| Formula | Symmetry | Case | Theory | Remark | Enthalpy of formation [eV/atom] |
|---|---|---|---|---|---|
| WMoTe4 | Pmn21 | sheet, 1 layer | r²SCAN | doubtful: it includes the strain energy of another functional's geometry | -0.18 |
| GeSi2N4 | Pm, no. 6 | - | GGA-PBE | doubtful: it includes the strain energy of another functional's geometry | -0.79 |